Computed values

| Formula | Case | Theory | Remark | Result |
|---|---|---|---|---|
| Ge(100)-(2×1) with the dangling bond of each dimer atom saturated by H | band of the bend of GeH bonded to three Ge (2 modes per cell) at the reacting site before the step Ge-H* + SiMe3(NMe2) → Ge-SiMe3* + HNMe2, 1.3 nm² cell | r2SCAN+rVV10 | - | minimum harmonic wavenumber among the band's modes 552 cm-1; harmonic wave number of the uppermost mode in the band 557 cm-1 |
| β-Si3N4(0001) with 6.0 NH2/nm² and 6.0 NH/nm² | band of the antisymmetric deformation of CH3 bonded to N (4 modes per cell) at the reacting site after the step N-H* + SiMe2(NMe2)2 → N-SiMe2(NMe2)* + HNMe2, 1.5 nm² cell | r2SCAN+rVV10 | such values missed their lab check in r2SCAN+rVV10; the product may have lower forms | minimum harmonic wavenumber among the band's modes 1462 cm-1; harmonic wave number of the uppermost mode in the band 1507 cm-1; harmonic frequency (E ⊥ surface) 1503 cm-1; harmonic IR band position for light polarized parallel to the surface 1478 cm-1 |
| (101)-oriented alpha-cristobalite SiO2 with 4.9 Q3 Si-OH surface sites per nm² | band of the antisymmetric deformation of CH3 bonded to N (mixed with the antisymmetric deformation of CH3 bonded to C; scissor of CH2 bonded to C and N; 7 modes per cell) at the reacting site after the step O-H* + Hf(NEtMe)4 → O-Hf(NEtMe)3* + HNEtMe, 1.6 nm² cell | r2SCAN+rVV10 | such values missed their lab check in r2SCAN+rVV10; the product may have lower forms | minimum harmonic wavenumber among the band's modes 1457 cm-1; harmonic wave number of the uppermost mode in the band 1506 cm-1 |
| bare Si(100), with buckled dimers (p(2×2)) | band of the rock of CH3 bonded to Si (mixed with the antisymmetric Si-C stretch of CH3 bonded to Si; the 2nd highest in wavenumber of 3 such; 2 modes per cell) at the reacting site after the step SiMe3Cl → SiMe3* + Cl*, 1.2 nm² cell | r2SCAN+rVV10 | the product may have lower forms | minimum harmonic wavenumber among the band's modes 738 cm-1; harmonic wave number of the uppermost mode in the band 744 cm-1 |
| AlN(0001) with H2O on one quarter of the topmost Al atoms and OH on all the others | band of the bend of OH bonded to Al (mixed with the Al-O stretch of OH bonded to Al; torsion of OH2 bonded to Al; the lower in wavenumber of 2 such; 7 modes per cell), 1.0 nm² cell | r2SCAN+rVV10 | the slab has an unscreened polarization field; noisy force constants | minimum harmonic wavenumber among the band's modes 781 cm-1; harmonic wave number of the uppermost mode in the band 844 cm-1; harmonic frequency (E ⊥ surface) 791 cm-1; harmonic IR band position for light polarized parallel to the surface 810 cm-1 |